DFT results

Task: estimate the transition-state theory on r2SCAN+rVV10 result for the reaction BH3(g) → BH2* + H* (dissociative adsorption) at the two atoms of one dimer (bare Ge and bare Ge) on clean Ge0.875Sn0.125(001)-2×1, strained to the lattice of Ge (−1.9%) (2.56 nm² cell) (remark: this method missed its lab check on barriers; one random arrangement of the alloy).
Answer: log10 of the rate constant of crossing the barrier in s⁻¹ (from the adsorbed state, 300 °C) 12.0 and log10 of the rate constant of crossing the barrier in s⁻¹ (from the adsorbed state, 400 °C) 12.2

Q: What does transition-state theory on rev-vdW-DF2//r2SCAN+rVV10 give for the reaction OH* + MeSO3H → O3SMe* + H2O (surface group's replacement) on low-cristobalite SiO₂(101) with 4.9 single silanol groups per square nanometre (1.63 nm² cell) (remark: not checked against measurements)?
A: The log10 of the rate constant of crossing the barrier in s⁻¹ (from the adsorbed state, 300 °C) is 3.4 and the log10 of the rate constant of crossing the barrier in s⁻¹ (from the adsorbed state, 400 °C) is 4.7.